Computed values

Within r2SCAN+rVV10, a (101) slab of Be1 Hg1 Te2 (P42/m) is found to have a specific surface energy of 0.27 J/m2. Within r²SCAN, a (110) slab of B1 Fe6 Si1 (P21/m) is found to have a specific surface energy of 2.04 J/m2. A (21-30) slab of alpha-beryllium oxide was studied in r²SCAN, where its specific surface energy equals 1.63 J/m2. A (10-10) slab of Ac1 Bi1 F4 O1 (P3m1) was studied in r²SCAN, where its specific surface energy equals 0.45 J/m2.